First-principles data

crystal  space group  theory  calculated E$_{gap}$ [eV]
CuMgH$_{3}$  Ama2  DFT-HSE06  2.10
Al$_{2}$NaBr$_{8}$  C2/m  r²SCAN+rVV10  0.00